Computed values

According to N12, SrPbTi2O6 in Pmm2 (remark: doubtful) has a directionally averaged hole effective mass (harmonic mean) of 1.508 m_0.

At the PET-OMat-S (machine-learned potential) level, Nb4CN in C2/m shows a wavenumber of the lowest-lying optical phonon at the Brillouin zone centre (negative if imaginary) of 136.5 cm^-1.

According to GGA-PBEsol, MnIr3 in P4/mmm ((110) plane strained biaxially by +2.25%) (remark: not the ground state) has a N(E) within ~0.4 eV of EF of 1.037 states/eV per atom, a highest Gamma-point phonon wavenumber of the calculated cell of 235.2 cm^-1, a largest atomic spin magnetic moment of 2.579 μ_B, a total energy per atom referenced to zero strain of 28.02 meV atom⁻¹ and a mean in-plane normal stress in the tension-positive convention of 14.02 GPa.

At the MACE-MPA-0 (machine-learned potential) level, Ti4Fe in I4/m ((001) plane strained biaxially by -0.8%) (remark: without LO-TO splitting) shows a highest phonon wavenumber at q = 0 (without LO–TO splitting) of 228 cm^-1.

According to GGA-PBEsol, BeZn3S2Se2 in Amm2 has a wavenumber of the lowest-lying optical phonon at the Brillouin zone centre (negative if imaginary) of 59.97 cm^-1, a mean electronic dielectric constant ε∞ of 6.454, an average lattice thermal conductivity at 300 K of 13.38 W m-1 K-1, an isotropic average of the lattice thermal conductivity tensor at 300 K in the absence of isotopic disorder of 14.02 W m-1 K-1 and a direction-averaged n(0) of 2.541.

At the HSE03 level, Sc4CS2 in Cmmm (using the Y4CS2 cell parameters) shows a N(E) within ~0.2 eV of EF of 0.660 states/eV per atom.

According to r²SCAN, wolframite-type GaTaO4 in P2/c (+0.5% [100] uniaxial strain) has a maximum first-shell bond length around gallium of 2.044 Å and a ⟨ε⊥⟩ of -0.179 %.

At the PET-MAD-S 1.6 (machine-learned potential) level, SrAgIn2Ge in I4mm shows a bulk elastic modulus of 53 GPa.

At the HISS level, MoIn4 in Im-3m shows a Poisson's ratio νH in the Hill approximation of 0.215, a polycrystalline longitudinal sound velocity of 4.729 km/s, a polycrystalline shear wave velocity of 2.850 km/s and a ΘD (elastic) of 319.8 K.

At the HSE level, AgTeF6 in Fm-3m shows a heat of formation of -1.77 eV atom⁻¹.

At the rVV10 level, Pt3TeO2Se3 in Cm shows a heat of formation of -0.35 eV atom⁻¹.

According to GGA-PBEsol, KInO2 in P6_3/mmc has a computed Eg (direct) of 2.325 eV.

According to GGA-PBEsol, Ag2AsS3 in Imm2 has a heat of formation of -0.09 eV atom⁻¹.

At the PET-OMAD-S (machine-learned potential) level, AlSbAs2 in Cm (remark: without LO-TO splitting) shows a highest phonon wavenumber at q = 0 (without LO–TO splitting) of 323 cm^-1.

At the r²SCAN level, Ag2CuAsS4 in I-42m shows a directionally averaged hole effective mass (harmonic mean) of 0.208 m_0.

According to optPBE-vdW, MgZnZr2Bi2 in Imma has a N(E) within ~0.4 eV of EF of 0.496 states/eV per atom and an alloy formation enthalpy from the P4/nmm parent compounds MgZrBi and ZnZrBi of 7.140 meV atom⁻¹.

At the r²SCAN level, K2HgSiS4 in I-42m shows a volume per atom of 28.2 Å³ per atom.

According to HSE06+D3(BJ), Sb4AsPS4 in Cm has a computed energy band gap of 0.39 eV.

At the WC level, Mg2CdHgTe4 in P3m1 ((0001) plane strained biaxially by -1%) shows a volume per atom of 33.4 Å³ per atom.

At the rVV10 level, Mo2W2Se7S in Cm (-0.5% [001] uniaxial strain) shows a total energy per atom referenced to zero strain of 0.268 meV atom⁻¹ and an axial stress under uniaxial loading (tensile positive) of -0.817 GPa.

According to GGA-PBEsol, Ti2TaNi in P4/mmm (remark: doubtful: it relaxed to a cell whose proportions differ from the given one's by over 8%) has a bulk elastic modulus of 163 GPa.

According to PET-MAD-S 1.6 (machine-learned potential), Ti2Ru3In in P4/mmm has a bulk elastic modulus of 177 GPa.

According to HSE, CrRh in P4/mmm has a wavenumber of the lowest-lying optical phonon at the Brillouin zone centre (negative if imaginary) of 160.8 cm^-1.

At the GGA-PBEsol level, Hf3CN2 in Immm (using the Ti3CN2 cell parameters) shows an e-ph coupling constant of 0.405 and an electron mean free path λ (300 K) of 14.37 nm.